Calculations on PdHfGe in No. 187 with PET-OMat-S (machine-learned potential) yield an elastic constant C44 of 60.65 GPa, a Poisson's ratio (Hill average) of 0.295, a longitudinal speed of sound in a polycrystal of 4.461 km/s, a transverse speed of sound in a polycrystal of 2.405 km/s and an elastic Debye temperature of 310.0 K.
With PET-OMAD-S (machine-learned potential), we obtain for AlInMgSeS3 in No. 1 a formation energy of -0.96 eV/atom.
With LAK, we obtain for Cu3Ag2Ir in No. 10 (remark: doubtful: it includes the strain energy of another functional's geometry) a formation energy of 0.22 eV/atom.
With r2SCAN+rVV10, we obtain for CdSnSb2 in I-42d a volume of 34.4 Å³/atom.
Calculations on WMgSrBaO6 in No. 216 with HSE06 yield a volume of 12.9 Å³/atom.
With N12, we obtain for AuBiS2 in R-3m (-0.75% biaxial strain in the (0001) plane) a lowest optical phonon at the zone centre (negative if imaginary) of 39.82 cm⁻¹, a mean electronic relative permittivity of 8.832 and a long-wavelength refractive index (mean over directions) of 2.972.
Calculations on Cu2NiMn in No. 139 (with the lattice vectors of MnPtCu2) with PBEsol+DMFT yield a largest lasting moment of a d shell in the paramagnet of 3.757 μB and a largest instantaneous moment of a d shell of 3.862 μB.
Calculations on B2Al2NAs3 in C2 with PET-OMat-S (machine-learned potential) yield an elastic Debye temperature of 564.9 K.